Calculations on Ni2Pd2Cu (#65) with DFT-r2SCAN yield a volume per atom of 13 Å3/atom. Calculations on MoCoNi2 (#119) with DFT-r2SCAN yield a principal component of the electric field gradient at the molybdenum site of 2.90 ×10²¹ V/m², an electric field gradient asymmetry η at the molybdenum nucleus of 0.00, an unsigned quadrupole coupling constant (QCC) of Mo of 1.54 MHz, a position of the highest-frequency peak in the molybdenum NQR spectrum of 0.463 MHz, a principal component of the electric field gradient at the cobalt site of -0.49 ×10²¹ V/m² and an electric field gradient asymmetry η at the cobalt nucleus of 0.00.